Crystal, Case, Theory, Remark, Mean bond length around Al [angstrom], Mean bond length around Ta [angstrom]
tetragonal (P42/nmc) HfO2 with Al on 6.25% of the cation sites and Ta on 6.25% of the cation sites, "clamped to the polar phase's (001) plane at 0% biaxial strain, in its own lowest orientation, one quasi-random Hf28Al2Ta2O64 cell", r2SCAN+rVV10, "the tetragonal cell is distorted, and is tetragonal only on average", 1.796, 2.026